Task: estimate the r2SCAN+rVV10 result for BiOF (Pnma).
Answer: incompressibility 79 GPa